crystal & symmetry & case & method & shear modulus (Hill average) [GPa] & Young's modulus (Hill average) [GPa] & elastic constant C11 [GPa] & elastic constant C12 [GPa] & elastic constant C13 [GPa] & elastic constant C33 [GPa] \\
\hline
TaRu$_2$Al$_5$ & I4/mmm, #139 & pressure: 6 GPa & PET-OMAD-S (machine-learned potential) & 98.02 & 247.4 & 301.4 & 109.4 & 118.5 & 266.6 \\